DFT results

Mn-decorated Σ9 (114)[1-10] symmetric tilt grain boundary in fcc Cu, substituting for Cu, 3.69 solute atoms per nm² / LDA + Landauer transport (remark: the same calculation in r2SCAN missed its lab check on pure metals' clean boundaries; a lower structure may exist; what a magnetic solute adds depends strongly on the functional; may not be converged) / spin-up areal resistance: 0.299 fΩ m² / specific resistance of the spin-down channel: 0.714 fΩ m²